## AlAsGa2Sb2 (010) (space group Imm2), 8.5 Å film
PBEsol results
surface energy: 0.60 J/m2

## Ge2MoSi2W (010) (space group Cmmm), 4.0 Å film
PBE results
mean distance to the nearest neighbour: 2.564 Å
distance between the film's outermost nuclei: 2.707 Å
shortest distance between two atoms: 2.394 Å

## chalcopyrite AgInTe2 (110), 6.8 Å film
r²SCAN results
ionization energy: 5.47 eV

## rutile MoO2 (001), 6.7 Å film
LDA (VWN) results
remark: doubtful: it includes the strain energy of another functional's geometry
surface energy: 1.91 J/m2

## antiperovskite Rb3AuO (space group Pm-3m)
PBEsol results
highest zone-centre vibration of the computed cell: 178.0 cm⁻¹

## Ge2Si (space group Imma)
r²SCAN results
formation energy: 0.01 eV/atom

## Pb4S3Se (space group Pm-3m)
MACE-MPA-0 (machine-learned potential) results
volume: 28.1 Å³/atom

## orthorhombic Ag3Sn
WC results
density of states within about 0.4 eV of the Fermi level: 0.279 states/eV per atom

## Mo2Se3Te (space group P3m1), neutral fluorine interstitial, 24-atom cell
rev-vdW-DF2 results
largest shift of a host atom: 0.398 Å

## beta-B2Mo (space group R-3m)
SCAN results
density of states within about 0.4 eV of the Fermi level: 0.276 states/eV per atom

## CaF4Hf2O4Sr (space group Pm)
PBE results
energy of mixing from CaHfO2F2 and SrHfO2F2 in the R3m structure: 2.111 meV/atom

## Ge2NOP (010) (space group Cc), 9.3 Å film
HSE06@PBE results
electron affinity: 4.11 eV